When Se substituting for I (2-fold site) in PoI4 (P-1) (1 in 24) is calculated with DD-r²SCANH, the calculated electronic gap between occupied and empty levels is 1.580 eV, the net spin magnetisation per cell is 1 μ_B and the maximum local spin moment is 0.431 μ_B.
We ran DFT (PBEsol) on a neutral vacancy on the barium sublattice (VBa) (6-fold site) in orthorhombic BiBa₄I₅ (Immm) (30 atoms/cell) and found that its calculated maximum gap around the Fermi energy is 1.126 eV and its calculated electronic gap between occupied and empty levels is 0.000 eV.
We ran DFT (r2SCAN) on CaSnP2O8 (C2/m) and found that its electron effective mass is 0.66 m0.
When a neutral vacancy on the selenium sublattice (VSe) (site 2 of 2) in trigonal Mo₄SSe₂Te₅ (P3m1) (36 atoms/cell) is calculated with r²SCAN+rVV10, the mean radial displacement of the defect's first coordination shell (positive outward) is 0.086 Å and the maximum host-atom displacement is 0.171 Å.
We ran r²SCAN+D3(BJ)-ATM on a neutral vacancy on the nitrogen sublattice (VN) in orthorhombic Zr₆NO₂ (Pnnm) (36 atoms/cell) and found that its density of electronic states g(E) within roughly 0.4 eV on either side of the Fermi level is 0.533 states/eV per atom.
When a neutral sulfur-on-platinum antisite defect (SPt) in monoclinic PtSTe (C2/m) (pure-element reservoirs, 36-atom supercell) is calculated with DFT (r2SCAN) (remark: doubtful: it includes the strain energy of another functional's geometry), the defect formation enthalpy ΔH_f is 2.41 eV.
We ran DFT (r2SCAN) on sulfur-site arsenic (AsS) in tetragonal SnAg₂MgS₄ (P4̄2m) (sublattice concentration 1/16) and found that its net spin magnetisation per cell is 1 μ_B and its maximum local spin moment is 0.312 μ_B.
When tetragonal In₂Ti₅Ta (I4/mmm) is calculated with HISS, the calculated E_g is 0.00 eV.
When a (110) slab of RuY₂Ca (roughly 10 angstroms thick, using the ordered phase's crystallographic axes, outermost calcium atoms replaced by barium) is calculated with DFT (PBEsol), the mean nearest-neighbor separation is 3.034 Å, the thickness between the outermost atoms is 9.064 Å and the distance from a substituted site to the nearest host atom in the film is 3.925 Å.
When Sn substituting for Ga (site 3 of 6) in Ga6PAs5 (Pm) (1 in 12) is calculated with DFT (LDA), the calculated electronic gap between occupied and empty levels is 0.000 eV.
We ran DFT (r2SCAN) on a neutral vacancy on the arsenic sublattice (VAs) (next to 2 Al and 2 In) in orthorhombic Al₃InP₂As₂ (Amm2) (pure-element reservoirs, 32-atom supercell) and found that its defect formation enthalpy ΔH_f is 2.92 eV.
We ran DFT (PBEsol) on the (100) face of tetragonal PtVNb₆ (I4/mmm) (slab thickness = 11.4 Å) and found that its E_vac − E_F is 4.48 eV.